anatase TiO2 with 1 La for Ti and 1 Cl for O in 8 formula units, lowest arrangement found, stress-free, space group Cm, the ideal anatase cell's axes a ≤ b by PBEsol on r2SCAN+rVV10 geometries (remark: this method missed its lab check; the anatase cell is partly reconstructed; its symmetry isn't settled) -> optical permittivity along a 6.04, optical permittivity along b 5.42, optical permittivity along c 5.52
Sr2TiO4:Pb (Ruddlesden-Popper structure, 1 Pb in place of Sr per 4 f.u.), stress-free, space group Cm, the ideal Ruddlesden-Popper cell's axes a ≤ b by DFT (PBEsol) (remark: the same calculation in PBEsol on the r2SCAN+rVV10 structure missed its lab check) -> optical permittivity along a 5.55, optical permittivity along b 5.51, optical permittivity along c 5.12
rutile TiO2 with 1 Ti replaced by Er and 1 by Ta in a supercell of 8 formula units, lowest arrangement found, stress-free, space group Cm, the ideal rutile cell's axes a ≤ b by PBEsol on r2SCAN+rVV10 geometries (remark: this method missed its lab check) -> optical permittivity along a 6.31, optical permittivity along b 6.31, optical permittivity along c 7.32
perovskite (SrHfO3)_8 containing 1 Hf-site Ta and 1 O-site N, lowest arrangement found, stress-free, space group P1, pseudocubic axes a ≤ b ≤ c by DFT-LDA (remark: the same calculation in PBEsol on the r2SCAN+rVV10 structure missed its lab check) -> optical permittivity along a 4.59, optical permittivity along b 4.62, optical permittivity along c 4.81
perovskite-phase BaZrO3 with Ca occupying 6 of the Ba sites in 8 formula units, one quasi-random cell, stress-free, space group P42mc, pseudocubic axes a ≤ b ≤ c by DFT-LDA (remark: the same calculation in PBEsol on the r2SCAN+rVV10 structure missed its lab check) -> optical permittivity along a 4.79, optical permittivity along b 4.74, optical permittivity along c 4.74
B-substituted anatase TiO2 with 2 B on the Ti sublattice and 1 vacancy on the O sublattice per 8 f.u., lowest arrangement found, stress-free, space group P1, the ideal anatase cell's axes a ≤ b by PBEsol on r2SCAN+rVV10 geometries (remark: this method missed its lab check; the anatase cell is probably only metastable) -> optical permittivity along a 5.69, optical permittivity along b 5.55, optical permittivity along c 4.57
rutile TiO2 supercell (8 formula units) with 1 Zr substituting for Ti, (001) film at 0% biaxial strain, space group C2/m, the ideal rutile cell's axes a ≤ b by DFT (PBEsol) (remark: the same calculation in PBEsol on the r2SCAN+rVV10 structure missed its lab check) -> optical permittivity along a 6.72, optical permittivity along b 6.72, optical permittivity along c 8.09
8-formula-unit anatase TiO2 cell containing 1 substitutional Y_Ti and 1 interstitial Li_i, lowest arrangement found, stress-free, space group P1, the ideal anatase cell's axes a ≤ b by DFT (PBEsol) (remark: the same calculation in PBEsol on the r2SCAN+rVV10 structure missed its lab check; functionals give different space groups) -> optical permittivity along a 6.04, optical permittivity along b 5.96, optical permittivity along c 5.50